In(101)/diamond-structured C(001) by r2SCAN+rVV10 with HSE06 band edges -> E$_c$ − E$_F$ at the interface 4.36 eV
TaPd$_2$/AlN(10$\bar{1}$0) Schottky contact by r2SCAN with HSE06 band edges (remark: this method failed its lab check) -> E$_c$ − E$_F$ at the interface 2.90 eV, E$_F$ − E$_v$ at the interface 2.71 eV
P21/c Pd7Se2(10-1) on Pnma MoO3(100) by r2SCAN+rVV10 with HSE06 band edges (remark: this method failed a lab check: a barrier's change between two metals on one substrate) -> E$_c$ − E$_F$ at the interface 0.28 eV, E$_F$ − E$_v$ at the interface 2.92 eV
Cu(001)/Ca-terminated CaSnO$_3$(010) by r2SCAN+rVV10 with HSE06 band edges -> E$_c$ − E$_F$ at the interface 0.53 eV